DFT results

At the PBEsol level, a (0001)-oriented surface of Ag3InGa3 in P6_3/mmc, hexagonal (7.1 Å thin film) shows a specific surface energy of 0.58 J/m^2.
At the EAM (force field) level, a (10-10)-oriented surface of Ta5Mo in P-3m1, trigonal (8.0 Å thin film) shows a specific surface energy of 2.46 J/m^2.